DFT results

We ran DD-PBE0 on HSE06 geometries on Ti on Hf's site next to a vacancy of O in HfSiO4 in I41/amd (charge +1, spin 1/2, about Cs symmetry, nucleus: O with 1 Si at 1.62 Å, 1 Hf at 2.09 Å and 1 Ti at 2.16 Å, 2.16 Å from the atom with the most spin, mean of 2 alike) (remark: the sign means little, as η is near 1) and found that its ¹⁷O quadrupolar coupling constant CQ is -2.78 MHz.

We ran DFT-r2SCAN on cubic Nb in Im-3m (under (110)[001] shear, all other stress components relaxed) (remark: not checked against measurements; the structure may change to another form before the highest stress; in r2SCAN an instability sets in before the peak) and found that its γ_eng at τ_peak is 38.5 %.

We ran RPBE//r²SCAN+rVV10 on the reaction Zr(OiPr)4* → Zr vacancy + Zr(OiPr)4(g) at a top Zr atom (originally bonded to 6 F) on β-ZrF4(100) surface (surface unit cell of 1.54 nm²) (remark: not checked against measurements; a state may be metastable) and found that its desorption energy of the etching product is 0.37 eV.

When the gas-phase ligand exchange Ti(N(CH3)2)2Cl2 + BH3 → TiH(N(CH3)2)2Cl + BH2Cl is calculated with collision-limit rate theory on ωB97M-V//ωB97X-D3(BJ) (remark: not checked against measurements; no saddle was found, and the real rate may be far lower), the log₁₀ of an upper limit to the reaction efficiency per collision at 100 °C in the high-pressure limit is -11.6, the log₁₀ of an upper limit to the reaction efficiency per collision at 200 °C in the high-pressure limit is -9.0, the log₁₀ of an upper limit to the reaction efficiency per collision at 300 °C in the high-pressure limit is -7.3 and the log₁₀ of an upper limit to the reaction efficiency per collision at 400 °C in the high-pressure limit is -6.1.